| formula | symmetry | theory | result |
|---|---|---|---|
| PtTe2 | P-3m1 | r2SCAN | root mean square Fermi velocity 6.70 10⁵ m/s; ħω_p,a 4.57 eV; Drude plasma frequency for E ∥ b 4.57 eV; ωp (E ∥ c) 4.13 eV |
| In3Se2S2 | C2/m | r2SCAN | root mean square Fermi velocity 7.93 10⁵ m/s; ħω_p,a 1.74 eV; Drude plasma frequency for E ∥ b 4.04 eV; ωp (E ∥ c) 4.00 eV |
| Hf2Te3 | R-3 | r2SCAN | root mean square Fermi velocity 4.42 10⁵ m/s; ħω_p,a 3.19 eV; Drude plasma frequency for E ∥ b 3.19 eV; ωp (E ∥ c) 0.76 eV |
| Heusler ScCu2Al | - | r2SCAN | root mean square Fermi velocity 6.42 10⁵ m/s; ħω_p,a 5.16 eV; Drude plasma frequency for E ∥ b 5.16 eV; ωp (E ∥ c) 5.16 eV |
| rock-salt ScAs | Fm-3m | r2SCAN | root mean square Fermi velocity 7.14 10⁵ m/s; ħω_p,a 2.62 eV; Drude plasma frequency for E ∥ b 2.62 eV; ωp (E ∥ c) 2.62 eV |
| Hf3Sn | I4/mmm | r2SCAN | root mean square Fermi velocity 4.93 10⁵ m/s |
| Ni2In-type Co2Ge | - | r2SCAN | root mean square Fermi velocity 2.29 10⁵ m/s |
| Rb4BaF5 | I4/m | r2SCAN | root mean square Fermi velocity 3.76 10⁵ m/s; ħω_p,a 0.75 eV; Drude plasma frequency for E ∥ b 0.75 eV; ωp (E ∥ c) 2.05 eV |
| YZr3N4 | Cmmm | r2SCAN | root mean square Fermi velocity 8.69 10⁵ m/s; ħω_p,a 6.82 eV; Drude plasma frequency for E ∥ b 6.63 eV; ωp (E ∥ c) 6.60 eV |
| Sc2Si | Pnma | r2SCAN | root mean square Fermi velocity 2.35 10⁵ m/s; ħω_p,a 1.26 eV; Drude plasma frequency for E ∥ b 2.24 eV; ωp (E ∥ c) 1.69 eV |
| ZrIr | Cmcm | r2SCAN | root mean square Fermi velocity 6.14 10⁵ m/s; ħω_p,a 5.79 eV; Drude plasma frequency for E ∥ b 2.41 eV; ωp (E ∥ c) 3.87 eV |
| LiTi4N4 | I4/m | r2SCAN | root mean square Fermi velocity 4.78 10⁵ m/s; ħω_p,a 3.58 eV; Drude plasma frequency for E ∥ b 3.58 eV; ωp (E ∥ c) 5.82 eV |
| SrIrGa4 | Pmma | r2SCAN | root mean square Fermi velocity 6.22 10⁵ m/s; ħω_p,a 3.67 eV; Drude plasma frequency for E ∥ b 4.50 eV; ωp (E ∥ c) 3.09 eV |
| ZrNb2C3 | Immm | r2SCAN | root mean square Fermi velocity 7.47 10⁵ m/s; ħω_p,a 6.23 eV; Drude plasma frequency for E ∥ b 6.51 eV; ωp (E ∥ c) 5.53 eV |
| Sb2AsTe | R-3m | r2SCAN | root mean square Fermi velocity 12.20 10⁵ m/s; ħω_p,a 9.35 eV; Drude plasma frequency for E ∥ b 9.35 eV; ωp (E ∥ c) 9.31 eV |
| Nb3Sb | Pm-3n | r2SCAN | root mean square Fermi velocity 3.49 10⁵ m/s; ħω_p,a 2.37 eV; Drude plasma frequency for E ∥ b 2.37 eV; ωp (E ∥ c) 2.37 eV |
| SrPtSn3 | I4mm | r2SCAN | root mean square Fermi velocity 7.21 10⁵ m/s; ħω_p,a 4.37 eV; Drude plasma frequency for E ∥ b 4.37 eV; ωp (E ∥ c) 3.83 eV |
| Ni3InSn2 | P6/mmm | r2SCAN | root mean square Fermi velocity 6.32 10⁵ m/s; ħω_p,a 3.07 eV; Drude plasma frequency for E ∥ b 3.07 eV; ωp (E ∥ c) 6.38 eV |
| Sc2Ni3 | I4/mmm | r2SCAN | root mean square Fermi velocity 3.78 10⁵ m/s; ħω_p,a 3.76 eV; Drude plasma frequency for E ∥ b 3.76 eV; ωp (E ∥ c) 4.16 eV |
| MoRh2 | Pnma | r2SCAN | root mean square Fermi velocity 3.43 10⁵ m/s; ħω_p,a 4.51 eV; Drude plasma frequency for E ∥ b 3.36 eV; ωp (E ∥ c) 3.53 eV |
| HfMoRe2 | Fm-3m | r2SCAN | root mean square Fermi velocity 5.19 10⁵ m/s; ħω_p,a 3.56 eV; Drude plasma frequency for E ∥ b 3.56 eV; ωp (E ∥ c) 3.56 eV |
| Sr2Au3Sb | Fmmm | r2SCAN | root mean square Fermi velocity 5.48 10⁵ m/s; ħω_p,a 0.91 eV; Drude plasma frequency for E ∥ b 3.76 eV; ωp (E ∥ c) 3.93 eV |
| Bi5O2S5 | C2/m | r2SCAN | root mean square Fermi velocity 3.49 10⁵ m/s; ħω_p,a 1.44 eV; Drude plasma frequency for E ∥ b 2.05 eV; ωp (E ∥ c) 1.71 eV |
| SrRh3As2 | C2/m | r2SCAN | root mean square Fermi velocity 2.85 10⁵ m/s; ħω_p,a 2.22 eV; Drude plasma frequency for E ∥ b 3.06 eV; ωp (E ∥ c) 1.46 eV |
| Y2Ir2In | Immm | r2SCAN | root mean square Fermi velocity 4.18 10⁵ m/s; ħω_p,a 4.57 eV; Drude plasma frequency for E ∥ b 2.98 eV; ωp (E ∥ c) 3.53 eV |
| TaSi2 | I4/mmm | r2SCAN | root mean square Fermi velocity 8.70 10⁵ m/s; ħω_p,a 6.24 eV; Drude plasma frequency for E ∥ b 6.24 eV; ωp (E ∥ c) 5.10 eV |
| Sc2GeTe | R-3m | r2SCAN | root mean square Fermi velocity 5.76 10⁵ m/s; ħω_p,a 2.23 eV; Drude plasma frequency for E ∥ b 2.23 eV; ωp (E ∥ c) 2.07 eV |
| Sr2CuGa | R3m | r2SCAN | root mean square Fermi velocity 4.85 10⁵ m/s; ħω_p,a 3.34 eV; Drude plasma frequency for E ∥ b 3.34 eV; ωp (E ∥ c) 2.87 eV |
| Li5ZnTl | R3m | r2SCAN | root mean square Fermi velocity 8.11 10⁵ m/s; ħω_p,a 5.92 eV; Drude plasma frequency for E ∥ b 5.92 eV; ωp (E ∥ c) 6.24 eV |
| Ni4AlGe3 | R3 | r2SCAN | root mean square Fermi velocity 3.15 10⁵ m/s; ħω_p,a 3.19 eV; Drude plasma frequency for E ∥ b 3.19 eV; ωp (E ∥ c) 2.59 eV |
| B2 TiNi | Pm-3m | r2SCAN | root mean square Fermi velocity 3.80 10⁵ m/s; ħω_p,a 5.87 eV; Drude plasma frequency for E ∥ b 5.87 eV; ωp (E ∥ c) 5.87 eV |
| SbTe2 | P-3m1 | r2SCAN | root mean square Fermi velocity 10.69 10⁵ m/s; ħω_p,a 6.95 eV; Drude plasma frequency for E ∥ b 6.95 eV; ωp (E ∥ c) 8.13 eV; r2SCAN mean in-plane plasma frequency ωp,∥ 6.95 eV |